Computed values

Within LDA, CsGeO (space group I4/mmm) is found to have a theoretical bandgap energy of 0.00 eV.